Computed values

* Al2 Ga7 Ta3 (#12): DFT-r2SCAN magnetic moment 0.00 μB per atom
* In1 Rb1 Se1 Te1 (#46): r²SCAN+rVV10 magnetic moment 0.00 μB per atom
* In1 Ni2 Sc2 (#65): DFT-r2SCAN magnetic moment 0.00 μB per atom
* As2 Ca1 Ge2 (#166): r²SCAN+rVV10 magnetic moment 0.00 μB per atom
* Ni1 Si3 Y2 (#70): DFT-PBEsol magnetic moment 0.00 μB per atom
* O2 Sb1 Tl1 (#15): r²SCAN+rVV10 magnetic moment 0.00 μB per atom
* Ba4CuNiTi2O12 (Cm): DFT-r2SCAN (remark: the magnetic order is undecided) magnetic moment 0.05 μB per atom
* MoTe2O7 (P-1): r²SCAN+rVV10 magnetic moment 0.00 μB per atom
* Ag1 Br2 Cs1 (#63): r²SCAN+rVV10 magnetic moment 0.00 μB per atom
* O42 Sn27 Ti1 (#146): rev-vdW-DF2 magnetic moment 0.00 μB per atom
* Ba3 Ir2 Mg1 (#227): r²SCAN+rVV10 (remark: the magnetic order is undecided) magnetic moment 0.16 μB per atom
* Si11 Zr6 (#38): DFT-r2SCAN magnetic moment 0.00 μB per atom
* B2 O5 Th1 (#14): DFT-r2SCAN magnetic moment 0.00 μB per atom
* Al12 As15 Ga4 Ge1 (#160): DFT-r2SCAN magnetic moment 0.00 μB per atom
* Li9 N30 Ti20 (#12): DFT-r2SCAN magnetic moment 0.00 μB per atom
* hexagonal CaAl2O4: DFT-r2SCAN magnetic moment 0.00 μB per atom
* Br3 Pt1 S4 Sb1 Zr1 (#2): r²SCAN+rVV10 magnetic moment 0.00 μB per atom
* Co1 Fe1 Ga2 (#123): DFT-r2SCAN magnetic moment 0.00 μB per atom
* Cd2 S1 Se1 (#141): r²SCAN+rVV10 magnetic moment 0.00 μB per atom
* Ag1 Bi1 Rb2 Se4 (#70): r²SCAN+rVV10 magnetic moment 0.00 μB per atom
* As1 Cs1 P2 Th2 (#164): r²SCAN+rVV10 magnetic moment 0.00 μB per atom
* Ir4Ge3B (Pm): DFT-r2SCAN magnetic moment 0.00 μB per atom
* Al2 La10 N5 (#123): DFT-r2SCAN magnetic moment 0.00 μB per atom
* In3 Mg2 Te4 (#164): r²SCAN+rVV10 magnetic moment 0.00 μB per atom